DFT results

one magnesium atom on an unsupported 1T-TiS2 monolayer with two sulfur vacancies, one on each side, at the closest possible distance by RPBE on r2SCAN+rVV10 geometries (remark: not checked against measurements; the empty opening is metastable; assumes that the spin changes freely) -> barrier to pass through the sheet from where it lands 1.27 eV
CHCHCHC(CH)CHC(ads) on Rh(111) by optB88-vdW//rev-vdW-DF2 (remark: the same calculation in rev-vdW-DF2 missed its lab check) -> formation energy (against CH4(g) and H2(g)) 6.88 eV
AlN(10-10) with NH2 and H coadsorbed one per site on all first-layer Al and N atoms respectively, band of the rock of CH3 bonded to N (mixed with the Hf-N stretch of N bonded to two C and Hf; the 3rd highest in wavenumber of 3 such; one mode per cell) at the reacting site after the step N-H* + Hf(NMe2)4 → N-Hf(NMe2)3* + HNMe2, 0.9 nm² per periodic cell by rev-vdW-DF2 (remark: the product may have lower forms) -> harmonic wavenumber 518 cm-1
bare (0001) surface of α-Al2O3, ligand transfer O* + COCl2 → O-COCl* + Cl*, which hands Cl to a top Al atom (originally bonded to 3 O), 1.37 nm² slab cell by transition-state theory on HSE06-D3(BJ)//r2SCAN+rVV10 (remark: not checked against measurements; the barrier may be largely the molecule's release from another site) -> log10 of the rate of crossing the barrier in s⁻¹ (from the gas at 1 Torr, per free site, 150 °C) 2.8, log10 of the rate of crossing the barrier in s⁻¹ (from the gas at 1 Torr, per free site, 250 °C) 2.5, log10 of the rate of crossing the barrier in s⁻¹ (from the gas at 1 Torr, per free site, 350 °C) 2.3, log10 of the rate constant of crossing the barrier in s⁻¹ (from the adsorbed state, 150 °C) 3.0, log10 of the rate constant of crossing the barrier in s⁻¹ (from the adsorbed state, 250 °C) 4.8, log10 of the rate constant of crossing the barrier in s⁻¹ (from the adsorbed state, 350 °C) 6.1
copper dialuminide (I4/mcm), (301)-oriented surface, outer planes as cut: Cu/Al/Al/Cu at depths of 0.0/0.4/0.5/0.9 Å, axes: 6.0 × 6.0 × 4.9 Å by optB88-vdW//rev-vdW-DF2 (remark: not checked against measurements) -> surface energy (at mid-range chemical potentials) 1.40 J/m²
diamond cubic elemental silicon, B–F complex (B_Si–F_i), lowest-energy structure taken separately for each charge by DFT-HSE06 -> change in formation energy at a hydrostatic volume change of -1.5% (charge 0) -48 meV, change in formation energy at a hydrostatic volume change of +1.5% (charge 0) 44 meV, change in formation energy at -2% biaxial strain in the (001) plane in the most favourable orientation (charge 0) -95 meV, change in formation energy at +2% biaxial strain in the (001) plane in the most favourable orientation (charge 0) 51 meV, change in formation energy at -1% strain under uniaxial stress along [110] in the most favourable orientation (charge 0) -67 meV, change in formation energy at +1% strain under uniaxial stress along [110] in the most favourable orientation (charge 0) -33 meV
heavily bismuth-doped silicon (Fd-3m, 3.12% of sites substituted, 1.5×10²¹ cm⁻³), periodically doped with neutral impurities, r2SCAN cell parameters from before doping, excluding SOC by DFT-r2SCAN (remark: not checked against measurements) -> Fermi level above the conduction band edge 0.385 eV
copper (Fm-3m), under (111)[-1-12] shear, all other stress components relaxed by DFT-r2SCAN (remark: past the first instability in r2SCAN) -> strain energy (at 14% shear strain) 33.4 meV/atom, strain energy (at 17.5% shear strain) 52.9 meV/atom, strain energy (at 21% shear strain) 75.8 meV/atom, strain energy (at 24.5% shear strain) 100.9 meV/atom, strain energy (at 28% shear strain) 126.7 meV/atom, strain energy (at 31.5% shear strain) 152.2 meV/atom
interstitial O2 in an amorphous In–Ga–Zn oxide with atomic ratio In:Ga:Zn = 1:1:4, site adjoining a void, optimized at q = 0 to O2 of spin multiplicity 3, one O with a 2.44 Å bond to Zn, the other with no M–O bond, ε_F at the CBM, chemical potential from O2 gas by HISS (remark: a learned potential made the glass; not checked against measurements, and a related check on crystals missed; without dispersion; one site in one model) -> formation energy (charge 0) 1.03 eV, formation energy (charge -1) -0.53 eV, formation energy (charge -2) -1.38 eV
dysprosium sesquioxide (Ia-3), substitutional Cl on the O site, chemical potentials referenced to the elemental phases by DFT-HSE06 (remark: a lower state may be missing; the guest's 4f shell is frozen; not checked against measurements) -> formation energy with Fermi level in mid gap 2.63 eV, most stable charge with Fermi level in mid gap 1 e, formation energy with Fermi level at valence band top (charge +1) -0.11 eV, formation energy with Fermi level at valence band top (charge 0) 4.66 eV, formation energy with Fermi level at valence band top (charge -1) 10.11 eV
amorphous Si36N22C28H54 (SiCN:H, [H] = 39 at.%), one triplet O2 molecule, site: bottleneck of one cell, ring atoms: 13 Si, 10 C, 3 N, center to nearest atom of undisturbed glass: 1.84 Å, closest contact: O–H 2.18 Å by rev-vdW-DF2 on r2SCAN+rVV10 geometries (remark: not checked against measurements; the glass is a bond-switching model; the search can miss sites where the gas takes an electron or reacts) -> barrier to permeation (highest point of the easiest path through the glass, relative to the free gas) 0.35 eV, barrier to diffusion (highest point of the easiest path through the glass, relative to the lowest site) 0.61 eV
hydrogen-free a-SiOC containing 9 at.% carbon (Si42C10O64 cell), reaction Si-C + H2O → Si-OH + H-C of one molecule with one Si-C bond, at a representative 1.89 Å Si–C bond, with the attacked Si coordinated by 3 O and 1 C, and the leaving C by 4 Si at 107°, 114° and 117° to that bond by r2SCAN+rVV10 (remark: the glass is a bond-switching model) -> zero-point correction to the energy of the molecule beside the bond before it reacts (relative to the free gas and the empty glass) 0.11 eV, zero-point correction to the transition-state energy (relative to the free gas and the empty glass) -0.01 eV, zero-point correction to the reaction energy (from the free gas and the empty glass) 0.15 eV
Ni2HfSb (P63/mmc), r2SCAN structure by HSE06 + Boltzmann transport with a constant mean free path (remark: not checked against measurements) -> transverse orbital magnetoresistance Δρ/ρ (averaged over three axes, with field times mean free path at 100 T nm) 1.2 %, transverse orbital magnetoresistance Δρ/ρ (averaged over three axes, with field times mean free path at 1000 T nm) 28 %, longitudinal orbital magnetoresistance Δρ/ρ (averaged over three axes, with field times mean free path at 100 T nm) 0.38 %, longitudinal orbital magnetoresistance Δρ/ρ (averaged over three axes, with field times mean free path at 1000 T nm) 8.7 %
gaseous MoO(OSiF(OSiH3)2)(OH)Br2 by ωB97X-D3(BJ) -> dipole moment 2.76 D
polar orthorhombic (Pca21) HfO2 with La on 6.25% of the cation sites and compensating vacancies on 1.56% of the O sites, stress-free, one quasi-random Hf30La2O63 cell, uniform polarization reversal with the polar and spacer layers swapping roles by DFT-r2SCAN (remark: the same calculation in r2SCAN+rVV10 missed its lab check; another path to the same state is lower; real films switch at far lower fields) -> intrinsic coercive field from the path's steepest slope (forward) 11.5 MV/cm, intrinsic coercive field from the path's steepest slope (backward) 8.4 MV/cm
H3O⁺-promoted acid hydrolysis of the Si–N bond at the Si(NH2)2-NH unit of the silicon nitride model ring Si(NH2)2NH(SiH2NH) in water, 3 extra explicit H2O, [etchant] = 1 M, associative pathway by r2SCAN-D4/SMD//B3LYP-D4 (remark: this method missed its lab check; the change with temperature is unreliable; probably overstates the barrier, as another protonated group would leave first; ωB97M-V's Si-N barriers are far below those from measured etch rates) -> log10 of the Eyring rate per bond in s⁻¹ (80 °C, 1 mol/L of etchant) 10.5, log10 of the Eyring rate per bond in s⁻¹ (160 °C, 1 mol/L of etchant) 9.5
gallium monoarsenide (F-43m), arsenic recoil atom, single 10.9 eV recoil event, 4 Ga nearest neighbours, 144-atom supercell at 0 K, initial velocity ~3° from [-1-1-1] and 3° from the vector to one of those neighbours, aimed to miss the Ga atom 2.5 Å ahead by 0.1 Å by r2SCAN molecular dynamics -> kinetic energy of the struck atom (at 7.31 fs) 9.70 eV, kinetic energy of the struck atom (at 9.56 fs) 8.66 eV, kinetic energy of the struck atom (at 11.94 fs) 7.17 eV, kinetic energy of the struck atom (at 17.64 fs) 2.82 eV, kinetic energy of the struck atom (at 27.71 fs) 0.05 eV, kinetic energy of the struck atom (at 40.23 fs) 0.55 eV
thermal ALD cycle Mo(C6H6)(CO)3/purge/1,3-cyclohexadiene/purge for Mo growth on Mo(110), doses: 10 Pa for 2 s then 100 Pa for 10 s, with 5 s purges, chd: 1,3-cyclohexadiene by a mean-field microkinetic model on RPBE//rev-vdW-DF2 (worse than guessing on published processes) (remark: this model missed its lab check; the model has no sink for the precursor's carbon, so any that stays limits growth; unlimited, CVD-like growth from an endless supply of gas, with solid C favoured; the precursor alone deposits more if its residues can form a compound; not yet steady) -> net Mo growth per cycle (400 °C) 0.48 atoms/nm²
nickel monoaluminide (Pm-3m), Ni vacancy by RPBE + transition-state theory with r2SCAN vibrations (remark: the same calculation in r2SCAN missed its lab check on diffusion in compounds) -> log10 of the defect's own diffusion coefficient in cm²/s at 300 °C -21.3
missing Al atom in the fcc Al(331) surface, bigger slab supercell, 135 atomic sites, without reconstruction by DFT-r2SCAN (remark: not checked against measurements) -> formation energy (against the bulk) 0.16 eV
[Pd(C3H4N2)(OH)(H2O)2]⁺ in aqueous solution, square planar, singlet, ligand bound by 1 ring N, protonated at ring N; ligand, in any protonation state: pyrazole by B3LYP-D4/C-PCM with no outer waters -> bond length from Pd to the ligand's ring N 1.994 Å, bond length from Pd to hydroxide 1.971 Å, shortest bond length from Pd to water 2.090 Å, longest bond length from Pd to water 2.109 Å
H atom transfer from adsorbed SiHI3 to the Si-terminated CoSi2(111) surface, leaving SiI3* by harmonic transition-state theory on RPBE//rev-vdW-DF2 (remark: the saddle is mainly another motion than the bond's breaking) -> log10 of the backward rate constant in s⁻¹ (300 °C, per site at unit coverages) 1.0, log10 of the reaction probability per collision from the gas (300 °C) -11.1
CsCl-type rhodium aluminide by rev-vdW-DF2 -> shortest Al-Al distance 2.990 Å, shortest Al-Rh distance 2.589 Å, shortest Rh-Rh distance 2.990 Å
the gas-phase oxidative addition Ni(CO)3 + HI → NiHI(CO)3 by ωB97M-V//ωB97X-D3(BJ) (remark: this method missed its lab check on transition metals' reaction enthalpies; the path may end in a higher isomer of the product) -> reaction enthalpy at 298 K -23.0 kJ/mol, Gibbs energy of reaction at 100 °C and 1 bar 31.1 kJ/mol, Gibbs energy of reaction at 200 °C and 1 bar 46.0 kJ/mol, Gibbs energy of reaction at 300 °C and 1 bar 61.0 kJ/mol, Gibbs energy of reaction at 400 °C and 1 bar 75.9 kJ/mol